Calculated properties

formula & space group & case & method & calculated band gap [eV] \\
\hline
Hf₂Zr₂CN₃ & Pmm2 & - & rVV10 & 0.00 \\
Cs₂KNaOI₂ & Immm & ε_biax = +2.4% in the (001) plane & N12 & 1.53 \\
MoW3Ir2Ni2 & Fmm2 & - & DFT-PBEsol & 0.00 \\
In₃Al₂P₂Sb₃ & R3m & +3% [11̄00] uniaxial strain & hybrid DFT (HSE06) & 0.00 \\